Ag2 Be1 Ge1 S4 in I-4, #82, [110], [001] shear strain component = +3.38% | PBEsol | lowest optical phonon at the zone centre (negative if imaginary): 35.23 cm⁻¹ | mean electronic relative permittivity: 7.864 | long-wavelength refractive index (mean over directions): 2.804
CaBeAsH in P3m1 | PBEsol | lowest optical phonon at the zone centre (negative if imaginary): 183.2 cm⁻¹ | mean electronic relative permittivity: 9.544 | long-wavelength refractive index (mean over directions): 3.089
WPt$_5$ in No. 189, at a pressure of 4.5 GPa | HSE06 | lowest optical phonon at the zone centre (negative if imaginary): 74.05 cm⁻¹
SrH$_2$CaO$_2$BrCl in No. 8 | MACE-MPA-0 (machine-learned potential) | lowest optical phonon at the zone centre (negative if imaginary): 59.40 cm⁻¹